DFT results

Sc2CsF7 in Cmmm, no. 65, neutral vacant F site (Va_F) (site 3 of 3), 30-atom simulation cell
functional: WC
net spin magnetic moment per cell: 1 μB
highest spin moment of any atom: 0.175 μB

GaB4P4Sb in I-4, neutral Sb vacancy, 40-atom cell
functional: DD-r2SCANH
remark: doubtful: the moment doesn't fit the electron count, so bands are partly filled on this k-mesh
calculated widest DOS gap near the Fermi level EF: 0.414 eV
calculated occupied-unoccupied gap: 0.000 eV
net spin magnetic moment per cell: 0.748 μB
highest spin moment of any atom: 0.071 μB

LaPd4P2 in P42/mnm
functional: optB88-vdW
D(E) averaged from about 0.4 eV below to about 0.4 eV above EF: 0.608 states/eV per atom

GaIn2As2Sb in I-4m2, no. 119, Cd substitutional on In (Cd_In), sublattice concentration 1/10
functional: HSE06 hybrid DFT
calculated occupied-unoccupied gap: 0.000 eV

Al4Ga3CuCa2 in P-4m2, no. 115, neutral vacant Ca site (Va_Ca), 30-atom simulation cell
functional: r2SCAN meta-GGA
D(E) averaged from about 0.4 eV below to about 0.4 eV above EF: 0.281 states/eV per atom

Sn2PdCo in P-3m1, no. 164, (10-10) facet, thickness t = 6.8 Å
functional: DFT (PBEsol)
D(E) averaged from about 0.2 eV below to about 0.2 eV above EF: 0.663 states/eV per atom

Co6W3Ta in P1, no. 1
functional: r2SCAN meta-GGA
E_f: 0.16 eV atom⁻¹

Pb4Ag3ZnBa4 in Imm2, no. 44
functional: DFT (PBEsol)
E_f: -0.38 eV atom⁻¹

MgAl2Se4 in R-3m, sheet, 2 layers
functional: rVV10
conduction band minimum below the vacuum level: 4.13 eV

Sn3Ge7Si6 in Cm, no. 8, neutral Si-on-Ge antisite (Si_Ge) (site 1 of 7), 48-atom simulation cell
functional: B3LYP
calculated widest DOS gap near the Fermi level EF: 0.446 eV
calculated occupied-unoccupied gap: 0.446 eV

Cu3CsS2 in P-3m1, no. 164, Cl substitutional on S (Cl_S), sublattice concentration 1/12
functional: r2SCAN meta-GGA
unit cell dimension a: 5.305 Å
lattice parameter c: 6.753 Å
⟨dNN⟩ (dopant site, 3-fold coordination): 2.530 Å
change in cell volume per atom: 0.505 %

Ag2Pd in Pnma, no. 62, (001) facet, thickness t = 9.1 Å
functional: r2SCAN meta-GGA
E_surf: 1.15 J/m2